Computed values

Compound; Symmetry; System; Method; Remark; r2SCAN-calculated ΔΔE_ads(C − O) [eV]
WAlGe; P3212; slab: large; r2SCAN; +3.38 eV on another face; 3.08
Mo3Si4; I4/mmm, tetragonal; -; r2SCAN; +2.12 eV on another face; 3.14
CaNi3ZnC; P6/mmm, hexagonal; -; r2SCAN; +3.09 eV and +3.68 eV on other faces; 3.08